First-principles data

1. V_OH defect (one H inside an O vacancy) in a-In-Ga-Zn-O with In:Ga:Zn = 3:1:2, In–H–In bridge in charge state 0, bonds of 1.93 and 2.05 Å, min. H···O separation 2.56 Å: r2SCAN meta-GGA (remark: a learned potential made the glass) Bader charge of H -0.43 e
2. an O vacancy holding one H in amorphous In-Ga oxide (In:Ga = 1:2), charge 0, with H bonded to Ga at 1.54 Å, Ga at 2.08 Å, and 2.28 Å from the nearest O: r2SCAN meta-GGA (remark: a learned potential made the glass) Bader charge of H -0.43 e
3. interstitial H in amorphous InGaZnO4, charge 0, with H bonded to Zn at 1.67 Å, In at 1.91 Å, and 2.31 Å from the nearest O: r2SCAN meta-GGA (remark: a learned potential made the glass) Bader charge of H -0.24 e
4. single H atom inserted into amorphous WSi$_2$, in one cell, at the most stable site, with nearby atoms W 1.84, W 1.92, Si 2.27 Å away: r2SCAN meta-GGA (remark: a learned potential made the glass) Bader charge on H -0.36 e, approximate partial volume of H 2.3 Å^3, largest displacement magnitude among host atoms (on Si) 0.12 Å